DFT results

Ca and Ta co-doped wurtzite GaN (33.3% and 16.7% of cation sites, respectively), stress-free, one quasi-random Ga24Ca16Ta8N48 cell by r2SCAN+rVV10 (remark: this method missed its lab check) → optical permittivity perpendicular to c 5.84, optical permittivity along c 5.93
ZrN/Al0.75Sc0.25N/ZrN stack in short circuit ((0001)-oriented wurtzite film, Zr-terminated (111) electrodes), 8 cation planes thick, ordered alloy with zigzag chains of the rarer cation, rock-salt ZrN strained to fit the film, abrupt single-domain model, at the interface that the polarization points away from by r2SCAN+rVV10 (remark: not checked against measurements) → areal density of contacts from the film's Sc to the electrode's Zr 8.4 per nm², shortest length of contacts from the film's Sc to the electrode's Zr 3.03 Å, mean length of contacts from the film's Sc to the electrode's Zr 3.06 Å
the gas-phase insertion NbBr5 + SiH2 → Nb(SiH2Br)Br4 by CCSD(T)//ωB97X-D3(BJ) (remark: the same calculation in ωB97M-V missed its lab check on transition metals' reaction enthalpies; the bond is only partly broken in the product) → reaction enthalpy at 298 K -234.0 kJ/mol
amorphous InGaZnO4 with a low mass density of 4.75 g cm⁻³, Ga atom (bonded to 4 O; 2.21 Å from the defect) at interstitial H (charge +1; as a hydroxyl; nearest metals Ga at 2.2 Å, Zn at 2.3 Å, Zn at 2.4 Å, In at 3.1 Å and Ga at 3.1 Å) by r2SCAN meta-GGA (remark: such values missed their lab check; a learned potential made the glass; includes a lasting rearrangement of the glass) → quadrupole coupling C_Q of ⁷¹Ga 20.0 MHz, field-gradient asymmetry η 0.43
Ta2CrB2 [#127], r2SCAN structure by r2SCAN + Boltzmann transport with a constant mean free path (remark: this method missed its lab check; a component's sign depends on the scattering that is assumed; the bands' parts of the mean Hall coefficient nearly cancel, so unequal scattering could change even its sign) → ordinary weak-field Hall coefficient at 295 K (negative if electron-like) (field along a) 0.896 ×10⁻¹⁰ m³/C, ordinary weak-field Hall coefficient at 295 K (negative if electron-like) (field along c) -11.1 ×10⁻¹⁰ m³/C, ordinary weak-field Hall coefficient at 295 K (negative if electron-like) (averaged over directions) -3.09 ×10⁻¹⁰ m³/C
Mg + Zr system (two neutral atoms in free space), lowest electronic state found, spin-unrestricted by scalar-relativistic r2SCAN → expectation value of S² (0.2 Å apart) 2.00, expectation value of S² (0.25 Å apart) 2.00, expectation value of S² (0.3 Å apart) 2.00, expectation value of S² (0.35 Å apart) 2.00, expectation value of S² (0.4 Å apart) 2.01, expectation value of S² (0.45 Å apart) 2.01
amorphous multicomponent oxide with In, Ga and Zn cations in a mole ratio of 3:1:1, Zn atom (bonded to 5 O; 3.51 Å from the defect) at interstitial H (charge -1; as H on metal; nearest metals In at 1.8 Å, Zn at 1.9 Å, Ga at 2.7 Å, In at 2.9 Å and In at 3.3 Å) by r2SCAN meta-GGA (remark: such values missed their lab check; a learned potential made the glass; usually not the lowest form at this charge) → quadrupole coupling C_Q of ⁶⁷Zn 19.5 MHz, field-gradient asymmetry η 0.51
Pt (111), bare, reaction Hf(NMe2)4 → C8H23HfN4* + H* (by C-H scission; Hf(NMe2)4 = tetrakis(dimethylamido)hafnium) at a full inhibitor layer of (dimethylamino)trimethylsilane (bound by SiMe3(NMe2) → SiC5H14N* + ½ H2; 1.8 per nm²), less one molecule per cell,, 1.67 nm² cell by rev-vdW-DF2//r2SCAN+rVV10 (remark: not checked against measurements) → transition-state energy (relative to the separated reactants) -1.91 eV, activation barrier (from the adsorbed state) 0.72 eV, shift of the transition-state energy by the inhibitor (inhibited less uninhibited surface, each at its best site) 0.85 eV, reaction energy (from the separated reactants to the adsorbed products) -2.67 eV